First-principles data

HISS predicts that interstitial hydrogen in amorphous indium zinc oxide (In:Zn = 1:2) (mean over sites) (remark: a learned potential made the glass; not checked against measurements; some of its traps are shallow in r2SCAN, and may ionise in a larger cell) has a relative energy of OH beside two trapped electrons with respect to the hydride (q = -1) of -0.07 eV.
LAK on r2SCAN geometries predicts that an In atom (neighbours O at 2.11, 2.17, 2.17, 2.20 and 2.32 Å; H at 1.88 Å; nearest metal Ga at 3.11 Å; 1.88 Å from the defect) at interstitial H (charge -1; as H on metal; nearest metals In at 1.9 Å, In at 2.1 Å, Ga at 2.2 Å, Zn at 3.0 Å and Zn at 3.1 Å) in amorphous In-Ga-Zn-O (In:Ga:Zn = 5:1:3) (remark: such values missed their lab check, which had only other elements; a learned potential made the glass; usually not the lowest form at this charge) has a ¹¹⁵In C_Q of -189 MHz and an EFG asymmetry parameter η of 0.43.
PBEsol on r2SCAN+rVV10 geometries gives a freestanding ZrO2 membrane with (101) faces and 8 cation layers, derived from the polar oIII polymorph (Pca2_1) (polar axis c, with 1 × (3 O replaced by 2 N) on each face per 37 Å² cell, faces named by its polarization as cut) (remark: not checked against measurements; the film left that phase as it relaxed, and what it became depends on the search) a slab excess energy over the bulk crystal and isolated NH3 and H2O at 0 K, divided by the combined area of both faces of 3.348 J m⁻², a relative energy ΔE with the bulk m-phase (P21/c) and isolated NH3 and H2O at 0 K as reference states of 1020.8 meV per cation, an oxygen-to-nitrogen exchange reaction energy of the bare film with NH3, evolving H2O, per 3 O replaced by 2 N (negative when favoured) of 3.620 eV and a vacuum level offset ΔE_vac (positive polar face minus negative polar face) of -0.04 eV.
DFT-HSE06 gives Cu_Mg in MgO (magnesium oxide) (in its lowest form at each charge) (remark: the supercell may bias an open shell's anisotropy; not checked against measurements) a change in defect formation energy at -1.5% volumetric strain under hydrostatic deformation, charge state 0 of 6 meV, a change in defect formation energy at +1.5% volumetric strain under hydrostatic deformation, charge state 0 of -6 meV, a change in defect formation energy at -2% biaxial strain in the (001) plane, most favorable orientation, charge state 0 of -119 meV, a change in defect formation energy at +2% biaxial strain in the (001) plane, most favorable orientation, charge state 0 of -104 meV, a change in defect formation energy at -1% strain under uniaxial stress along [110] for charge state 0, most favorable orientation of -28 meV and a change in defect formation energy at +1% strain under uniaxial stress along [110] for charge state 0, most favorable orientation of -26 meV.
DFT-HSE06 predicts that near-interfacial V_O in an amorphous Al2O3/InGa3Zn2O8 bilayer, both layers amorphous (5.1 Å into the amorphous Al2O3 from interface 2, total charge 0, reaction: the O vacancy + H2 → 2 H on its cations) (remark: one path at one site in one model; not checked against measurements) has a transition-state energy relative to the isolated neutral site and gas-phase H2 of 1.48 eV and a FS energy referenced to the separated reactants, neutral site and gas-phase H2 of -0.34 eV.
PBE0-D3(BJ)//ωB97X-D3(BJ) predicts that the gas-phase dissociative electron attachment e⁻ + ZrCl2(OiPr) → ZrCl(OiPr) + Cl⁻ (remark: not checked against measurements; a ground state's spin is unsure) has a 0 K thermochemical limit for the reaction of 1.82 eV.
DFT-r2SCAN gives interstitial P at the Σ3 (111)[1-10] symmetric tilt grain boundary in bcc W (one P atom per 0.17 nm² of boundary, pulled along its normal at 0 K with the lateral lattice held, 30-site bicrystal 4.5 Å across at its narrowest with boundaries 14 Å apart) (remark: not checked against measurements; the boundary with P rearranged before its highest stress) a relative change in ideal tensile strength σ_max from the clean-boundary value of -51.4 %.
r2SCAN + T-matrix and Boltzmann transport gives Sr_Al in sapphire (alumina) (charge -1, Sr relaxed off the site, no free-carrier scattering, 1e20 defects/cm³, averaged over directions) (remark: this method missed its lab check on dopants that give free carriers; the defect's scattering is probably a little low) a suppression of the phonon thermal conductivity at 300 K of 30 % and a 300 K thermal resistivity rise due to defects of 11 m K/kW.
DFT-HSE06 predicts that Cr_i in monoclinic ordered Ga0.125Al0.875N [Cm] (an ordered alloy, with the pure elements as reservoirs) (remark: a lower state may be missing; a hybrid suits this metal reservoir poorly; not checked against measurements) has a defect formation energy E^f for a mid-gap Fermi level of 5.85 eV, a ground-state defect charge for EF − EV = Eg/2 of 2 e, a formation energy in the +3 charge state with the Fermi level at the valence band maximum of -1.10 eV, a formation energy in the +2 charge state with the Fermi level at the valence band maximum of 0.62 eV, a formation energy in the +1 charge state with the Fermi level at the valence band maximum of 3.46 eV and a formation energy in the 0 charge state with the Fermi level at the valence band maximum of 7.62 eV.
rev-vdW-DF2 on r2SCAN+rVV10 geometries predicts that single Ag atom on freestanding pristine monolayer 1H-WSe2 (remark: not checked against measurements) has an Eb for penetration through the sheet, from the landing site of 4.74 eV.
ωB97X-D3(BJ) gives gaseous SiCl3(NEtMe)⁻ (doublet, anion of: trichloro(ethylmethylamino)silane) a shortest center-to-ligand Si-Cl distance of 2.125 Å, a longest Si(center)–Cl(ligand) distance of 2.296 Å, a Si-N internuclear distance of 1.736 Å, a minimum bond angle θ(Cl–Si–Cl) of 96 degrees, a max. bond angle Cl-Si-Cl of 156 degrees and a minimum Cl-Si-N angle of 97 degrees.
r2SCAN-D4//ωB97X-D3(BJ) predicts that the electron-attachment-induced fragmentation of vapor-phase C2F3Cl into C2F3⁻ and neutral Cl (parent molecule: chlorotrifluoroethylene) (remark: not checked against measurements) has a 0 K thermochemical limit for the reaction of 1.95 eV.
DFT-r2SCAN gives As_Si in FeSi-type cobalt monosilicide (remark: a doubtful electronic state; not checked against measurements) an isotropic elastic dipole (positive for lattice expansion) of 4.7 eV.
ωB97X-D3(BJ) predicts that the reactant complex of the gas-phase reaction HfCpCl3 + SiF(OSiH3)3 → HfCpCl2F + SiCl(OSiH3)3 (singlet; second reactant: a molecular model of a fluoride; surface modeled: silica) has a length of the Hf–Cl bond that is cleaved in the reaction of 2.41 Å, a Hf-Cl Mayer bond order (bond broken by the reaction) of 0.95, a length of the Si–F bond that is cleaved in the reaction of 1.64 Å, a Si-F Mayer bond order (bond broken by the reaction) of 0.91, a Hf–F distance (bond formed in the reaction) of 2.43 Å and a Mayer bond order of the Hf–F bond formed in the reaction of 0.15.
DD-RSH-CAM predicts that Mn_i in zinc-blende Ge0.5Si0.5 [F-43m] (remark: a lower state may be missing; this method missed its lab check) has a maximum stable charge state, q_max of 2 e and a lowest stable defect charge state of 0.00 e.
ωB97X-D3(BJ) predicts that gaseous Co(CO)(NO)(PF3)⁺ (doublet, cation of: carbonyl(nitrosyl)(trifluorophosphine)cobalt) has a Hirshfeld spin population on the nitrosyl ligand of -0.79 and a Hirshfeld spin population on the trifluorophosphine ligand of 0.02.
DFT (LDA) predicts that anatase TiO2 with 1 Ge for Ti in 16 formula units (stress-free, space group P-4m2) (remark: not checked against measurements) has a computed band-gap energy of 2.09 eV.
BEEF-vdW on rescaled rev-vdW-DF2 geometries predicts that one Ru atom filling a single Zr vacancy 4.3 Å beneath the Si-terminated (021) facet of ZrSi2 (axes c < a < b) (remark: the same calculation in rev-vdW-DF2 missed its lab check on pure metals) has a formation energy of substitutional Ru on the Zr site (referenced to the elemental solids) of 2.63 eV and a ΔE_seg (this site minus the equivalent site at 4.6 Å depth) of 0.11 eV.
DFT-r2SCAN gives orthorhombic Pca2_1 Hf0.5Zr0.5O2 with Al and Ga on 3.12% and 3.12% of the cation sites and compensating V_O on 1.56% of the O sites (stress-free, one quasi-random Hf15Zr15AlGaO63 cell, uniform polarization reversal with the polar and spacer layers swapping roles) (remark: the same calculation in r2SCAN+rVV10 missed its lab check; real films switch at far lower fields) an ideal coercive field from the steepest point of the switching energy profile, forward of 8.6 MV/cm and an Ec (intrinsic, max. path slope, backward) of 5.5 MV/cm.
DFT (LDA) gives Y- and Nb-codoped o-Hf0.5Zr0.5O2 (Pca2₁), Y at 12.5% and Nb at 12.5% of the cation sublattice (stress-free, one quasi-random Hf12Zr12Y4Nb4O64 cell, uniform polarization reversal with oxygen crossing the cation planes, through Pbcm) (remark: the same calculation in r2SCAN+rVV10 missed its lab check; real films switch at far lower fields) an ideal coercive field from the steepest point of the switching energy profile, forward of 15.9 MV/cm and an Ec (intrinsic, max. path slope, backward) of 16.7 MV/cm.
r2SCAN+rVV10 gives the initially clean wurtzite ZnO(10-10) surface after adsorption of 8.9 HF molecules per nm² (1.34 nm² cell) (remark: a rebuilt layer, which a real surface needn't reach) a total number of ruptured back bonds in the cell of 20.
LDA on r2SCAN+rVV10 geometries gives polar orthorhombic Pca2₁ ZrO2 with La on an Zr site paired with a vacant O site at the 180° domain wall on (100) (with the tetragonal pattern reversed and the polar layers in register, charge +1, defect at (0, 0, 0) and (0.25, -0.25, -0.25) of the non-polar parent's cell, 3-fold O site, one defect per 51 Å² of wall) (remark: not checked against measurements; the wall slides freely from some places; the wall is held partway through a step, so it depends on the defects' spacing; uncorrected for its images' field, which can attract the wall) a defect binding energy at the domain wall, where positive values favour binding of 0.788 eV.
r2SCAN+rVV10 predicts that Pca2₁ ZrO2 with Ge on 12.5% of the cation sites, clustered on neighbouring sites (stress-free, Zr28Ge4O64 cell, uniform polarization reversal with oxygen crossing the cation planes, through Pbcm) has a volume per cation at the transition state of 32.46 Å3 and a computed band-gap energy (at the transition state) of 3.95 eV.
RPBE//r2SCAN+rVV10 gives α-quartz SiO2(0001) with 9.7 geminal silanols per nm², after replacing 9.7 OH per nm² by F (1.44 nm² cell) a change in the vacuum level from the unmodified surface, with potentials aligned deep in the slab of 0.91 eV.